Simulation summary

m-hafnium(IV) oxide, (0 1 0) surface plane, 5.2 Å thick film
functional: HSE06@PBE
electron affinity: 1.64 eV
lab value: HfO2 (phase not stated): electron affinity = 2.7 eV

W2MoSi6 (C222), (001) surface, 13.2 Å film
functional: DFT (PBE)
remark: doubtful: it includes the strain energy of another functional's geometry
surface energy: 2.03 J/m2

monoclinic GeSi2N4 (Pm), neutral N monovacancy (site 2 of 8), 28-atom supercell, elemental reference states
functional: PBEsol+D3
remark: doubtful: it includes the strain energy of another functional's geometry
formation energy: 3.78 eV

tetragonal SnSi2 (I41/amd), (1 1 0) surface plane, 8.7 Å thick film
functional: r2SCAN meta-GGA
density of states within about 0.2 eV of the Fermi level: 0.485 states/eV per atom

rhombohedral chromic fluoride (R-3c), neutral interstitial H atom, periodic cell with 32 atoms
functional: DFT (PBE)
net spin moment of the cell: 25 μB
largest spin moment on one atom: 3.215 μB

Bi3SbS6, atomically thin sheet
functional: BLYP
calculated widest gap near the Fermi level: 1.158 eV
calculated gap between filled and empty levels: 1.158 eV

hexagonal AuCuSn2 (P-6m2), (11-20) surface plane, 4.3 Å thick film
functional: DFT (PBEsol)
remark: doubtful: it includes the strain energy of another functional's geometry
surface energy: 0.94 J/m2

epsilon-hafnium(II) hydride (I4/mmm), W on the Hf site, 1/16 substitution
functional: DFT (PBEsol)
substitution energy: 2.83 eV

ZnSiN2 (R-3m)
functional: DFT (PBEsol)
static dielectric constant: 42.2

monoclinic ordered TiSi0.5Ge0.5 (C2/m)
functional: DFT-LDA
density of states within about 0.2 eV of the Fermi level: 0.568 states/eV per atom
mean Fermi velocity: 3.362 10⁵ m/s

L12 MnPt3 (Pm-3m), (1 1 1) surface plane, 4.5 Å thick film
functional: DFT (PBEsol)
spin polarisation near the Fermi level: -0.77 %
largest spin moment on one atom: 4.400 μB

orthorhombic tungsten silicide (Immm), In on the Si site, 1-in-18 doping, with -0.5% equibiaxial strain parallel to (100)
functional: r2SCAN meta-GGA
remark: doubtful: it includes the strain energy of another functional's geometry
substitution energy: 2.66 eV

rhombohedral ordered In0.6Ga0.2Al0.2P (R3m)
functional: LAK
mean electron effective mass: 0.17 m_e

monoclinic SnSi5C6 (Cm)
functional: DFT-LDA
calculated widest gap near the Fermi level: 1.962 eV
calculated gap between filled and empty levels: 1.962 eV

triclinic ordered Si0.5Ge0.5 (P1), neutral interstitial H atom, periodic cell with 36 atoms
functional: GFN1-xTB (tight binding)
calculated gap between filled and empty levels: 0.000 eV

C15 NbCr2 (Fd-3m), neutral Nb vacancy, 24-atom cell, Cr-rich
functional: PET-OMat-S (machine-learned potential)
formation energy: 3.97 eV